Task: estimate the DFT-r2SCAN result for triclinic BiCaO5P [P-1].
Answer: number of electrons in occupied 2p states per O atom 5.1 and occupied O 2p band centre relative to the VBM -2.78 eV

Task: estimate the DFT-r2SCAN result for monoclinic Ba-Au-In compound Ba2Au3In2 [C2/m].
Answer: number of electrons in occupied 5p states per Ba atom 6.0, occupied Ba 5p band centre relative to EF -14.13 eV, number of electrons in occupied 5d states per Au atom 9.7, occupied Au 5d band centre relative to EF -4.68 eV, number of electrons in occupied 5s states per In atom 1.6 and occupied In 5s band centre relative to EF -5.20 eV

Task: estimate the DFT-r2SCAN result for Sc2Mo4Al3C3 [Cmcm].
Answer: number of electrons in occupied 3d states per Sc atom 1.8, occupied Sc 3d band centre relative to EF -2.31 eV, number of electrons in occupied 4d states per Mo atom 5.2, occupied Mo 4d band centre relative to EF -3.25 eV, number of electrons in occupied 3p states per Al atom 2.4 and occupied Al 3p band centre relative to EF -3.21 eV

Q: What does DFT-r2SCAN give for kotulskite (PdTe) [P63/mmc]?
A: The number of electrons in occupied 4d states per Pd atom is 9.2, the occupied Pd 4d band centre relative to EF is -3.26 eV, the number of electrons in occupied 5s states per Te atom is 1.8, the occupied Te 5s band centre relative to EF is -11.99 eV, the number of electrons in occupied 5p states per Te atom is 4.1 and the occupied Te 5p band centre relative to EF is -3.99 eV.

Task: estimate the r²SCAN+rVV10 result for NH4(H3PO4)(H2PO4) [P21/c].
Answer: number of electrons in occupied 2p states per N atom 4.2, occupied N 2p band centre relative to the VBM -6.37 eV, number of electrons in occupied 1s states per H atom 0.4, occupied H 1s band centre relative to the VBM -6.77 eV, number of electrons in occupied 3p states per P atom 1.1 and occupied P 3p band centre relative to the VBM -5.10 eV

Task: estimate the r²SCAN+U result for monoclinic Br4I2PuRb2 [C2/m].
Answer: number of electrons in occupied 4p states per Rb atom 6.0, occupied Rb 4p band centre relative to the VBM -9.67 eV, number of electrons in occupied 6d states per Pu atom 2.4, number of electrons in occupied 5f states per Pu atom 4.9, occupied Pu 5f band centre relative to the VBM -1.82 eV and number of electrons in occupied 5p states per I atom 5.3

Q: What does DFT-r2SCAN give for PbNbS2 [P63/mmc]?
A: The number of electrons in occupied 6s states per Pb atom is 1.8, the occupied Pb 6s band centre relative to EF is -8.19 eV, the number of electrons in occupied 6p states per Pb atom is 2.0, the number of electrons in occupied 4d states per Nb atom is 4.1, the number of electrons in occupied 3p states per S atom is 4.5 and the occupied S 3p band centre relative to EF is -3.69 eV.

Task: estimate the DFT-r2SCAN result for orthorhombic Hf-Zn-In compound Hf2Zn2In [Cmmm].
Answer: number of electrons in occupied 5p states per In atom 2.7 and occupied In 5p band centre relative to EF -2.94 eV

Q: What does DFT-r2SCAN give for Dy4Si3S12 [P21/c]?
A: The number of electrons in occupied 5d states per Dy atom is 1.7, the number of electrons in occupied 3p states per Si atom is 2.2, the number of electrons in occupied 3p states per S atom is 4.7 and the occupied S 3p band centre relative to the VBM is -2.26 eV.

Q: What does r²SCAN+U give for trigonal yttrium manganese chromium oxide YMnCrO6 [P-31c]?
A: The number of electrons in occupied 2p states per O atom is 4.8 and the occupied O 2p band centre relative to the VBM is -3.07 eV.

Q: What does r²SCAN+rVV10 give for triclinic strontium indium selenide SrInSe2 [P1]?
A: The number of electrons in occupied 5s states per In atom is 1.1, the occupied In 5s band centre relative to the VBM is -5.31 eV, the number of electrons in occupied 5p states per In atom is 1.6, the number of electrons in occupied 4p states per Se atom is 5.0 and the occupied Se 4p band centre relative to the VBM is -2.07 eV.

Task: estimate the DFT-r2SCAN result for tetragonal Ta-Nb-Zn compound TaNb14Zn [P4/mmm].
Answer: number of electrons in occupied 5d states per Ta atom 3.9, occupied Ta 5d band centre relative to EF -1.79 eV, number of electrons in occupied 4d states per Nb atom 4.3, occupied Nb 4d band centre relative to EF -1.76 eV, number of electrons in occupied 3d states per Zn atom 9.9 and occupied Zn 3d band centre relative to EF -7.15 eV

Q: What does DFT-r2SCAN give for hexagonal Hf-Co-Al compound Hf2Co3Al [P63/mmc]?
A: The number of electrons in occupied 5d states per Hf atom is 3.1, the occupied Hf 5d band centre relative to EF is -2.60 eV, the number of electrons in occupied 3d states per Co atom is 7.9, the occupied Co 3d band centre relative to EF is -1.84 eV, the number of electrons in occupied 3p states per Al atom is 2.5 and the occupied Al 3p band centre relative to EF is -3.46 eV.

Q: What does DFT-r2SCAN give for trigonal Nb-Fe-In compound Nb3Fe8In [P3m1]?
A: The number of electrons in occupied 4d states per Nb atom is 4.4, the occupied Nb 4d band centre relative to EF is -2.42 eV, the number of electrons in occupied 3d states per Fe atom is 6.7, the occupied Fe 3d band centre relative to EF is -2.58 eV, the number of electrons in occupied 5s states per In atom is 1.2 and the occupied In 5s band centre relative to EF is -6.81 eV.

Task: estimate the DFT-r2SCAN result for tetragonal Ca-Hf-Zr-Ir compound CaHfZrIr2 [I-4m2].
Answer: number of electrons in occupied 5d states per Hf atom 3.0, occupied Hf 5d band centre relative to EF -2.45 eV, number of electrons in occupied 4d states per Zr atom 3.1, occupied Zr 4d band centre relative to EF -2.50 eV, number of electrons in occupied 5d states per Ir atom 8.1 and occupied Ir 5d band centre relative to EF -3.03 eV

Task: estimate the DFT-r2SCAN result for rhombohedral Sr-Ni-Zn compound SrNi2Zn [R-3m].
Answer: number of electrons in occupied 3d states per Ni atom 9.1, occupied Ni 3d band centre relative to EF -1.59 eV, number of electrons in occupied 3d states per Zn atom 10 and occupied Zn 3d band centre relative to EF -7.21 eV

Task: estimate the r²SCAN+rVV10 result for hexagonal As4AtKO6 [P6/mmm].
Answer: number of electrons in occupied 2p states per O atom 4.8, occupied O 2p band centre relative to the VBM -4.55 eV, number of electrons in occupied 6p states per At atom 5.4 and occupied At 6p band centre relative to the VBM -1.51 eV

Task: estimate the DFT-r2SCAN result for Ag4Au5Sn [P4/mmm].
Answer: number of electrons in occupied 4d states per Ag atom 9.9, occupied Ag 4d band centre relative to EF -4.64 eV, number of electrons in occupied 5d states per Au atom 9.8, occupied Au 5d band centre relative to EF -4.39 eV, number of electrons in occupied 5s states per Sn atom 1.7 and occupied Sn 5s band centre relative to EF -6.87 eV

Task: estimate the DFT-r2SCAN result for kappa-carbide AlCCo3.
Answer: number of electrons in occupied 3d states per Co atom 7.8, occupied Co 3d band centre relative to EF -2.39 eV, number of electrons in occupied 3p states per Al atom 2.4, occupied Al 3p band centre relative to EF -4.07 eV, number of electrons in occupied 2p states per C atom 3.5 and occupied C 2p band centre relative to EF -6.05 eV

Q: What does DFT-r2SCAN give for monoclinic As2S3Sc6Si [C2/m]?
A: The number of electrons in occupied 4p states per As atom is 4.1, the occupied As 4p band centre relative to EF is -3.33 eV, the number of electrons in occupied 3p states per S atom is 4.8 and the occupied S 3p band centre relative to EF is -5.18 eV.

Task: estimate the DFT-r2SCAN result for ZrTi3Sb4 [R3].
Answer: number of electrons in occupied 4d states per Zr atom 3.4, occupied Zr 4d band centre relative to EF -2.27 eV, number of electrons in occupied 3d states per Ti atom 3.0, occupied Ti 3d band centre relative to EF -1.56 eV, number of electrons in occupied 5s states per Sb atom 1.6 and occupied Sb 5s band centre relative to EF -9.91 eV

Q: What does DFT-r2SCAN give for rhombohedral Y-Hf-Fe compound Y3HfFe8 [R3m]?
A: The number of electrons in occupied 4d states per Y atom is 2.4, the occupied Y 4d band centre relative to EF is -1.80 eV, the number of electrons in occupied 5d states per Hf atom is 3.0, the occupied Hf 5d band centre relative to EF is -1.86 eV, the number of electrons in occupied 3d states per Fe atom is 6.8 and the occupied Fe 3d band centre relative to EF is -2.05 eV.

Task: estimate the r²SCAN+rVV10 result for triclinic C11H17ClPd [P-1].
Answer: number of electrons in occupied 4d states per Pd atom 8.8, occupied Pd 4d band centre relative to the VBM -1.53 eV, number of electrons in occupied 2p states per C atom 3.2, number of electrons in occupied 1s states per H atom 0.7, occupied H 1s band centre relative to the VBM -5.03 eV and number of electrons in occupied 3p states per Cl atom 5.5

Task: estimate the DFT-r2SCAN result for Cu4AuGe [Imma].
Answer: number of electrons in occupied 4p states per Ge atom 3.1 and occupied Ge 4p band centre relative to EF -4.31 eV